{"formula": "clean amorphous HfO₂", "case": "reaction Ru(PhEt)(Et-chd) → Ru(PhEt)* + Et-chd (Ru(PhEt)(Et-chd) = (1-ethyl-1,4-cyclohexadiene)(ethylbenzene)ruthenium), 1.19 nm² supercell, gas pressure 10 Pa", "xc": "transition-state theory on rev-vdW-DF2//r2SCAN+rVV10", "remark": "this method missed its lab check on sticking probabilities; a lower path may exist; crowded by its periodic images; one patch of a glass that a learned potential made", "k_B T² d ln k/dT for the reaction from the adsorbed state at 250 °C [eV]": 1.62, "lg(k/s⁻¹) for the reaction starting from the adsorbed state, 250 °C": -0.5, "log10 of the backward rate constant (s⁻¹) at 250 °C": 1.2, "log10 of the probability of reaction per gas-surface collision at 250 °C": -6.5}